* 180°-rotated stack of monolayer CdCl₂ on monolayer HfSe₂ with AbC CbA registry, sites lettered from the bottom, anions in capitals, strained to a common lattice: optB86b-vdW (remark: not checked against measurements) electrostatic potential step (vacuum above minus below) 73.4 mV
* a bilayer of ZrSSe (Se-Zr-S from the bottom) on ZrSe2 in AbC AbC stacking, sites lettered from the bottom, anions in capitals, strained to a common lattice: HSE06-D3(BJ) on r²SCAN+rVV10 geometries (remark: not checked against measurements) electrostatic potential step (vacuum above minus below) 77.2 mV
* AbA–BcB stacking of bilayer MoSSe with its Se-Mo-S sheets in Se-to-Se contact, at -2% biaxial strain, sites lettered from the bottom, anions in capitals: HSE06-D3(BJ) on r²SCAN+rVV10 geometries (remark: not checked against measurements) electrostatic potential step (vacuum above minus below) -28.0 mV
* a bilayer of ZrSSe (Se-Zr-S from the bottom) on SnS2 in AbC AcB stacking, sites lettered from the bottom, anions in capitals, strained to a common lattice: optB86b-vdW (remark: not checked against measurements) electrostatic potential step (vacuum above minus below) 126.3 mV, interlayer shear mode of rigid layers 15.6 cm-1, interlayer breathing mode of rigid layers 33.6 cm-1
* heterobilayer of SnSSe over SnS₂, stacked AbC BaC, with atomic planes S, Sn, Se from the bottom up in the upper layer, sites lettered from the bottom, anions in capitals, strained to a common lattice: HSE06-D3(BJ) on r²SCAN+rVV10 geometries (remark: not checked against measurements) electrostatic potential step (vacuum above minus below) 308.8 mV
* bilayer of H-MoSTe (S-Mo-Te from the bottom) in AbA BcB stacking, sites lettered from the bottom, anions in capitals: HSE06-D3(BJ) on r²SCAN+rVV10 geometries (remark: not checked against measurements; rough, as the gap is nearly or fully closed) electrostatic potential step (vacuum above minus below) 2920.4 mV
* heterobilayer of ZrSSe over PtSe₂, stacked AbC CaB, with atomic planes S, Zr, Se from the bottom up in the upper layer, sites lettered from the bottom, anions in capitals, strained to a common lattice: rev-vdW-DF2 (remark: not checked against measurements) electrostatic potential step (vacuum above minus below) -178.3 mV
* bilayer of GaSe-type In2SSe (S-In-In-Se from the bottom) in AbbA CbbC stacking, sites lettered from the bottom, anions in capitals: rev-vdW-DF2 (remark: not checked against measurements) electrostatic potential step (vacuum above minus below) 398.5 mV, interlayer shear mode of rigid layers 15.0 cm-1, interlayer breathing mode of rigid layers 23.5 cm-1
* parallel bilayer of CdI2-type ZnBr2 on ZrS2 midway between AbC AbC and AbC BcA stacking, sites lettered from the bottom, anions in capitals, strained to a common lattice: optB86b-vdW (remark: not checked against measurements) electrostatic potential step (vacuum above minus below) 94.1 mV
* a bilayer of PtSSe (S-Pt-Se from the bottom) on GaS midway between AbbA BaC and AbbA CbA stacking, sites lettered from the bottom, anions in capitals, strained to a common lattice: rev-vdW-DF2 (remark: not checked against measurements) electrostatic potential step (vacuum above minus below) 548.6 mV
* a bilayer of HfSSe (S-Hf-Se from the bottom) on HfSe2 in AbC CbA stacking, sites lettered from the bottom, anions in capitals, strained to a common lattice: HSE06-D3(BJ) on r²SCAN+rVV10 geometries (remark: not checked against measurements) electrostatic potential step (vacuum above minus below) -52.6 mV
* bilayer of boron phosphide on WSSe (Se-W-S from the bottom) in AbA Cb stacking, sites lettered from the bottom, anions in capitals, strained to a common lattice: HSE06-D3(BJ) on r²SCAN+rVV10 geometries (remark: not checked against measurements) electrostatic potential step (vacuum above minus below) -566.0 mV
* a bilayer of GaSe-type Ga2SSe (S-Ga-Ga-Se from the bottom) on GaS in AbbA CaaC stacking, sites lettered from the bottom, anions in capitals, strained to a common lattice: rev-vdW-DF2 (remark: not checked against measurements) electrostatic potential step (vacuum above minus below) 263.7 mV, interlayer shear mode of rigid layers 15.6 cm-1, interlayer breathing mode of rigid layers 28.6 cm-1
* parallel bilayer of CdCl2 on GaSe in AbbA AbC stacking, sites lettered from the bottom, anions in capitals, strained to a common lattice: optB86b-vdW (remark: not checked against measurements) electrostatic potential step (vacuum above minus below) 13.7 mV
* bilayer of GaSe-type Ga2SSe (S-Ga-Ga-Se from the bottom) in AbbA BccB stacking, sites lettered from the bottom, anions in capitals: optB86b-vdW (remark: not checked against measurements) electrostatic potential step (vacuum above minus below) 476.2 mV, interlayer shear mode of rigid layers 14.9 cm-1, interlayer breathing mode of rigid layers 27.0 cm-1
* PtSSe/PtSe₂ van der Waals bilayer midway between AbC AbC and AbC BcA stacking, upper PtSSe layer with Se facing PtSe₂, S facing vacuum and Pt in between, sites lettered from the bottom, anions in capitals, strained to a common lattice: HSE06-D3(BJ) on r²SCAN+rVV10 geometries (remark: not checked against measurements) electrostatic potential step (vacuum above minus below) -751.8 mV
* bilayer of GaSe-type Ga2SeTe (Te-Ga-Ga-Se from the bottom) on ZrSe2 midway between AbC AbbA and AbC BccB stacking, sites lettered from the bottom, anions in capitals, strained to a common lattice: optB86b-vdW (remark: not checked against measurements; rough, as the gap is nearly or fully closed) electrostatic potential step (vacuum above minus below) 26.0 mV